crystal & symmetry & system & functional & result \\
\hline
ScTi2Al5 & P4/mmm & (113) surface & PBEsol & surface energy per unit area 1.68 J/m² \\
HfZr4C4 & P-1 & - & r²SCAN & mass per unit volume 7.56 g/cm³; energy above the lowest-energy combination of other phases 3 meV atom⁻¹; E$_{coh}$ per atom 7.59 eV atom⁻¹; total density of states (TDOS) at E$_F$ 0.25 per eV per atom \\